BCl3 adsorbed on bare ZrN(100), coverage 0.73 per nm², intact / rev-vdW-DF2 (remark: the same calculation in r2SCAN+rVV10 missed its lab check) / E_ads (negative for stable adsorption): -2.74 eV
substrate-free ZrO₂ film with a thickness of 6 cation layers, cut parallel to the (100) plane of the polar Pca21 crystal, polar axis along c, 1 HCl adsorbed on each surface per 26 Å² cell / PBEsol on r2SCAN+rVV10 geometries (remark: not checked against measurements; the bare film is only metastable) / average adsorption energy E_ads per HCl molecule, referenced to the clean slab (negative if favourable): -1.581 eV